Simulation summary

When K3CuS2 (space group R-3c) is calculated with r2SCAN, the electron band mass is 0.47 m_e.
We ran r2SCAN+rVV10 on the monoclinic MoSmO4Cl(001) surface (space group C2/m, no. 12) (remark: 4f levels left out) and found that its depth of the conduction band minimum below the vacuum level in semilocal DFT is 5.18 eV and its ionization potential (semilocal DFT) is 8.23 eV.
When tetragonal Sn3Pt12Hf (space group P4/mmm, no. 123) is calculated with r2SCAN, the enthalpy of formation is -0.59 eV per atom.
We ran r2SCANh on monoclinic TaCu24P7Se16S16 (space group Cm, no. 8) and found that its computed band gap is 1.60 eV.
When the orthorhombic Ba3Sb2O(010) surface (space group Pbam, no. 55) is calculated with HSE06, as a correction to r2SCAN+rVV10, the HSE06 ionisation potential (IP) is 1.93 eV and the EA (HSE06, most stable surface) is 0.98 eV.
When the trigonal ZnPd3Hf2(0001) surface (space group P-3m1, no. 164) is calculated with r2SCAN (remark: on (0001), with the saddle 0.55 eV below the gas), the dissociative adsorption barrier of gas-phase H2S (r2SCAN) is 0.00 eV.
We ran r2SCAN on triclinic Hf7AgSrO16 (space group P1, no. 1) (remark: the magnetic order is undecided) and found that its maximum magnetic moment on an individual atom is 0.38 Bohr magnetons, its magnetization is 0.04 T and its energy advantage of parallel spin alignment over the best alternative arrangement is 0.0 meV per magnetic atom.
We ran HSE06+D3 on Li2SnSiS4 (space group I-42m) and found that its V/N is 18.7 A^3/atom.
We ran r2SCAN on rhombohedral GaSc3O6 (space group R-3, no. 148) and found that its elongation of the crystal's equilibrium form is 1.001, its flatness of the equilibrium crystal shape is 1, its fraction of the Wulff shape covered by the predominant {hkl} family is 36 %, its weighted surface energy of the Wulff shape is 1.46 J/m^2, its nanoparticle formation energy (size 5 nm) is -3.271 eV per atom and its particle sphericity from the Wulff construction is 0.93.
When Ca_i in trigonal Bi3Te2S (space group P-3m1, no. 164) is calculated with the study of a defect (r2SCAN+rVV10, against HSE06's band edges), the defect formation energy for a midgap Fermi level, minimized over the allowed atomic chemical potentials is 1.39 eV and the midgap interstitial formation energy E_form relative to the elemental phase is -2.82 eV.
When the monoclinic scandium dioxide(11-1) surface (space group C2/m, no. 12) is calculated with r2SCAN, the ionization potential is 5.72 eV.
We ran r2SCAN on the cubic IrRh3(211) surface (space group Pm-3m, no. 221) and found that its surface formation energy is 2.70 J/m^2.
We ran r2SCAN on triclinic Au7Ba4SbF32 (space group P1, no. 1) and found that its enthalpy of formation is -2.20 eV per atom.
We ran r2SCAN+rVV10 on monoclinic HgAg2SiSe3S (space group Cm, no. 8) and found that its mass density is 6.11 g/cc, its E_compound − E_competing phases is 42 meV/atom and its atomisation energy per atom is 3.20 eV per atom.
We ran r2SCAN+U on orthorhombic Mo11W12VO48 (space group Cmmm, no. 65) and found that its magnetic moment per atom is 0.65 μB/atom.
We ran r2SCAN on triclinic Al8NiSi7O28 (space group P1, no. 1) (remark: the magnetic order is undecided) and found that its maximum magnetic moment on an individual atom is 2.03 Bohr magnetons, its magnetization is 0.10 T and its energy advantage of parallel spin alignment over the best alternative arrangement is -1 meV per magnetic atom.
We ran HSE06 on monoclinic Ho4Te3S4 (space group C2/m, no. 12) (remark: 4f levels left out) and found that its computed band gap is 2.04 eV.
When monoclinic Al3AgY2 (space group Cm, no. 8) is calculated with r2SCAN, the magnetic moment per atom is 0.09 μB/atom.
We ran vdW-DF3-opt2 on rhombohedral Mg4TeSe2S (space group R3m, no. 160) and found that its magnetic moment per atom is 0.00 μB/atom.
When the (010) surface of CuHg2Te3 (space group Imm2) (sites: 1) is calculated with RPA, on RPBE's structures (remark: relaxed again to a volume 10% larger than its try's), the hydrogen adsorption energy in the random phase approximation is -0.10 eV, the adsorption energy of CH3 in the random phase approximation is 0.36 eV and the adsorption energy difference (H minus CH3) in the random phase approximation is -0.46 eV.
We ran r2SCAN on L12 Pt3Zn (space group Pm-3m) and found that its magnetic moment per atom is 0.00 μB/atom.
We ran r2SCANh on triclinic LiSr3Zr4As8O32 (space group P1, no. 1) and found that its computed band gap is 1.82 eV.
When tetragonal Ni15Fe4As (space group P4/mmm, no. 123) is calculated with r2SCAN, the K0 is 207 GPa.
We ran HSEsol on monoclinic Sn8Pb7LiTe16 (space group Cm, no. 8) and found that its mass density is 7.29 g/cc and its E_compound − E_competing phases is 13 meV/atom.